First-principles data

compound & space group & system & functional & result \\
\hline
δ-Pd2Al3 & - & +1.12% shear strain between [0001] and [11-20] & MACE-MPA-0 (machine-learned potential) & energy relative to the unstrained cell 0.377 meV/atom; shear stress 0.667 GPa \\
Pd7Ge & Fm-3m & +1.2% biaxial strain in the (001) plane & PET-OMat-S (machine-learned potential) & energy relative to the unstrained cell 0.982 meV/atom; mean in-plane stress, positive in tension 0.839 GPa \\
Pd8Sn3 & C2/m & +3% uniaxial strain along [100] & PET-OMAD-S (machine-learned potential) & energy relative to the unstrained cell 2.766 meV/atom; uniaxial stress, positive in tension 1.800 GPa \\
Cu2CdSnSe4 & Pmm2 & +4.5% shear strain between [001] and [010] & PET-OMat-S (machine-learned potential) & energy relative to the unstrained cell 4.359 meV/atom; shear stress 1.210 GPa \\
tetragonal silver indium selenide & - & +1% biaxial strain in the (110) plane & LDA & energy relative to the unstrained cell 1.269 meV/atom; mean in-plane stress, positive in tension 0.749 GPa \\
Ti2WSn & Cmcm & +2.25% shear strain between [010] and [001] & PET-OMat-S (machine-learned potential) & energy relative to the unstrained cell 1.488 meV/atom; shear stress 1.220 GPa \\
AgCu4NiSn2 & Pm & +1% biaxial strain in the (010) plane & SevenNet-0 (machine-learned potential) & energy relative to the unstrained cell 0.885 meV/atom; mean in-plane stress, positive in tension 0.929 GPa \\
PrVOSe2 & C2/m & -1% biaxial strain in the (001) plane & PET-OMat-S (machine-learned potential) & energy relative to the unstrained cell 2.096 meV/atom; mean in-plane stress, positive in tension -1.736 GPa \\